DFT results

| Crystal | Symmetry | System | Theory | Remark | Result |
|---|---|---|---|---|---|
| F on O's site in amorphous In-Ga-Zn oxide (In:Ga:Zn = 2:3:1) | - | charge +1, as a fluoride ion, with F bonded to In at 2.11 Å, In at 2.24 Å | r²SCAN | a learned potential made the glass | highest harmonic wavenumber of the defect's atoms, with the host held 404 cm-1; Bader charge of that F -0.78 e |
| the gas-phase reaction MoOF4 + cyclo[OSiH2OSiH2OSiH2OSiH2] → MoO(OSiH2OSiH2OSiH2OSiH2F)F3 | - | second reactant: a molecular model of a siloxane ring of four Si; surface modeled: silica | transition-state theory with Eckart tunneling on ωB97M-V//ωB97X-D3(BJ) (ωB97X-V for some structures) | not checked against measurements | log10 of the rate constant in cm³ molecule⁻¹ s⁻¹ (100 °C, high-pressure limit) -18.0; log10 of the rate constant in cm³ molecule⁻¹ s⁻¹ (200 °C, high-pressure limit) -17.4; log10 of the rate constant in cm³ molecule⁻¹ s⁻¹ (300 °C, high-pressure limit) -17.0; log10 of the rate constant in cm³ molecule⁻¹ s⁻¹ (400 °C, high-pressure limit) -16.6 |
| Tl$_3$Ca$_7$N$_2$ | Cmmm, orthorhombic | r2SCAN structure, axes c < a < b | r²SCAN + Boltzmann transport with a constant mean free path | this method missed its lab check; may not be converged; so anisotropic that a polycrystal's value can lie far from the mean | apparent carrier density from the size of the mean Hall coefficient at 295 K 1.26 ×10²² cm⁻³; Hall mobility at 295 K per nm of mean free path 2.15 cm²/(V s) |
| ZrO$_2$:Ce (Pca2₁, Ce on 6.25% of cation sites) | - | clamped to the polar phase's (001) plane at +1% biaxial strain, in its own lowest orientation, one quasi-random Zr30Ce2O64 cell | HSE06 on r²SCAN+rVV10 geometries | not checked against measurements | calculated band gap (counting any defect levels) 3.95 eV |
| polar orthorhombic (Pca21) ZrO2 with Y on 6.25% of the cation sites and Nb on 6.25% of the cation sites | - | (001) film at +2% biaxial strain, one quasi-random Zr28Y2Nb2O64 cell | DFT-LDA | not checked against measurements | mean static permittivity (at fixed strain) 27.7; static permittivity normal to the film (at fixed strain) 28.2; mean optical permittivity 5.54; static permittivity along the long axis a (at fixed strain) 23.3; static permittivity along b (at fixed strain) 31.6; static permittivity along the polar axis c (at fixed strain) 28.2 |
| Al$_7$BN$_8$ | Cm, monoclinic | Sb incorporated on the Al sublattice ($\mathrm{Sb_{Al}}$), an ordered alloy, on the 4b site with 4 N neighbours at a mean 1.90 Å | r²SCAN | - | local moment on the Sb atom (charge -3, in its PAW sphere) 0.21 μB |
| surface reaction SiClF$_2$* → SiF$_2$* + Cl* on the Si-terminated PtSi(011) surface (axes b < a < c) | - | - | rev-vdW-DF2 | not checked against measurements | reaction energy (each species adsorbed separately) -0.30 eV |
| alpha-alumina | - | native O interstitial ($\mathrm{O_{i}}$), in its lowest form at each charge | r²SCAN | not checked against measurements | relaxation volume (charge -2, Fermi level at the valence band top) 11.6 Å³; relaxation volume (charge -2, Fermi level at the conduction band bottom) -4.3 Å³; slope of the formation energy with tensile biaxial strain in the (001) plane (charge -2, Fermi level at the valence band top) -533 meV/%; slope of the formation energy with tensile strain under uniaxial stress along [100] (charge -2, Fermi level at the valence band top, minimum over orientations) -196 meV/%; slope of the formation energy with tensile strain under uniaxial stress along [100] (charge -2, Fermi level at the valence band top, maximum over orientations) -171 meV/% |
| polar orthorhombic (Pca21) Hf$_{0.5}$Zr$_{0.5}$O$_2$ with Ta on 6.25% of the cation sites and N on 3.12% of the anion sites | - | stress-free, one quasi-random Hf15Zr15Ta2O62N2 cell | GGA-PBEsol | not checked against measurements | Hill bulk modulus 217 GPa; Hill shear modulus 109 GPa |
| free-standing ZrO$_2$ slab (parent phase: polar orthorhombic Pca21, orientation: (111), cation layers: 5) | - | polar axis c, with 1 × (O added as a peroxide) on each face per 46 Å² cell | one-shot HSE06 on r²SCAN+rVV10 orbitals and geometries | not checked against measurements; includes the effect of the field from its faces' net charge; it may have no barrier to the lower form; only metastable | excess energy per surface area (mean of both faces, relative to the crystal and free O2 at 0 K) 1.416 J/m²; energy relative to the bulk monoclinic (P21/c) phase and free O2 at 0 K 466.8 meV per cation; energy change from the bare film (per O added as a peroxide, taking up O2, negative if favorable) 0.487 eV |
| gas-phase dissociation GaH(NMe2)2⁺ → GaH(NMe2) + NMe2⁺ | - | - | ωB97M-V//ωB97X-D3(BJ) | not checked against measurements; a ground state's spin is unsure; the ion is taken intact, though it has a lower isomer | dissociation energy at 0 K 4.54 eV |
| amorphous In-Ga-Zn oxide (In:Ga:Zn = 1:1:4) | - | O atom (bonded to 3 In and 1 Zn; 3.26 Å from the defect) at interstitial H (charge -1; as a hydroxyl; nearest metals In at 2.5 Å, Zn at 2.7 Å, Zn at 2.7 Å, Zn at 2.7 Å and Zn at 2.7 Å) | r²SCAN | such values missed their lab check; a learned potential made the glass; metals trap two of the electrons, and in HSE06 such forms are almost never as stable as charge +1; includes a lasting rearrangement of the glass | quadrupole coupling C_Q of ¹⁷O -1.69 MHz; field-gradient asymmetry η 0.57 |
| gas-phase reaction BMe2(SiMe3) → BMe2 + SiMe3 | - | - | r²SCAN-D4//PBE0-D3(BJ) | not checked against measurements | bond dissociation enthalpy at 298 K 321.8 kJ/mol |
| adsorbate-free Co(0001) | - | S atom (in F4S; bonded to 4 F) of reacted SF6 (split into F4S (on Co) and 2 × F (on Co)), coverage 1.19 per nm² | RPBE ΔSCF on r²SCAN+rVV10 geometries | not checked against measurements; other products may be lower | core-level S 2p3/2 binding-energy shift (relative to S bonded to 6 F in gaseous SF6, after adding the adsorbate-free surface's work function) -6.82 eV |
| gas-phase reaction [Ge(OEt)2]2 → 2 Ge(OEt)2 | - | - | r²SCAN-D4//PBE0-D3(BJ) | not checked against measurements | dissociation enthalpy at 298 K 104.9 kJ/mol |
| gas-phase ligand exchange between TiF$_4$ and AlI$_3$ to form TiF$_3$I and AlFI$_2$ | - | - | collision-limit rate theory on PW6B95-D3(BJ)//ωB97X-D3(BJ) | not checked against measurements; no saddle was found, and the real rate may be far lower | log10 of an upper bound on the rate constant in cm³ molecule⁻¹ s⁻¹ (100 °C, high-pressure limit) -9.9; log10 of an upper bound on the rate constant in cm³ molecule⁻¹ s⁻¹ (200 °C, high-pressure limit) -9.7; log10 of an upper bound on the rate constant in cm³ molecule⁻¹ s⁻¹ (300 °C, high-pressure limit) -9.7; log10 of an upper bound on the rate constant in cm³ molecule⁻¹ s⁻¹ (400 °C, high-pressure limit) -9.6 |
| bixbyite indium oxide | - | Mg incorporated on the In sublattice ($\mathrm{Mg_{In}}$), charge +1, spin 1, on the In site with 6 O at a mean 2.19 Å, about C1 symmetry, nucleus: In with 5 O at 2.09 to 2.20 Å, 3.7 Å from the atom with the most spin | r²SCAN on HSE06 geometries | a lower, rearranged state exists | quadrupole coupling eQVzz/h of ¹¹⁵In -112 MHz; net spin on the atom (in its Voronoi cell) -0.004 electrons |
| CH$_3$/Al$_3$Ta(110) (Al-terminated) | - | - | detailed balance with unit sticking on r²SCAN+rVV10//rev-vdW-DF2 | the same calculation in rev-vdW-DF2 missed its lab check on binding energies | log10 of the desorption rate constant in s⁻¹ (200 °C) -4.1; log10 of the desorption rate constant in s⁻¹ (300 °C) -0.8; log10 of the desorption rate constant in s⁻¹ (400 °C) 1.5 |
| N occupying the oxygen site in amorphous 2:1:3 In-Ga-Zn oxide | - | - | HISS | a learned potential made the glass; not checked against measurements, and a related check on crystals missed; the sites that gave a value needn't be typical | standard deviation over sites of the reaction energy of filling the O vacancy (from ½N2, charge 0 when empty and -1 when filled, Fermi level at the conduction band minimum) 0.51 eV; standard deviation over sites of the reaction energy of filling the O vacancy (from ½N2, charge +2 when empty and -1 when filled, Fermi level at the conduction band minimum) 0.75 eV |
| gas-phase reaction InMe2F → InMe2 + F | - | - | PBE0-D3(BJ) | - | In-F distance to the leaving ligand in the reactant 1.982 Å; total Wiberg-Mayer bond order to the leaving ligand 0.59; relaxed force constant of the bond that breaks 281 N/m; Bader charge on the leaving ligand in the reactant -0.77 e; electronic dissociation energy to unrelaxed fragments 520 kJ/mol |
| aluminum | Fm-3m, cubic | Pt on a lattice site ($\mathrm{Pt_{Al}}$) | RPBE + defect scattering theory | - | residual resistivity in the dilute limit 2.77 μΩ cm per at.% |
| [Cu(C$_4$H$_{13}$N$_3$)(H$_2$O)$_2$]²⁺(aq) | - | square pyramidal, doublet, ligand bound by 3 amine N; ligand, in any protonation state: diethylenetriamine | ωB97M-V/SMD//B3LYP-D4 with 12 explicit outer waters | - | total intrinsic atomic orbital charge on the outer waters 0.31 e |
| gaseous TaCl4(SMe) | - | - | PBE0-D3(BJ) | - | dipole moment 2.14 D; HOMO energy -7.93 eV; calculated HOMO-LUMO gap 4.43 eV; zero-point energy 117.4 kJ/mol; standard entropy at 298 K 453 J/(mol K); harmonic wavenumber of the strongest infrared band 368 cm-1 |
| neutral O atom interacting with a neutral Ni atom in vacuum | - | lowest electronic state found, relative to the separate atoms | scalar-relativistic PBE0 | not checked against measurements | interaction energy (0.125 Å apart) 10763.7 eV; interaction energy (0.15 Å apart) 7770.7 eV; interaction energy (0.2 Å apart) 4398.0 eV; interaction energy (0.25 Å apart) 2722.5 eV; interaction energy (0.3 Å apart) 1812.3 eV; interaction energy (0.35 Å apart) 1264.0 eV |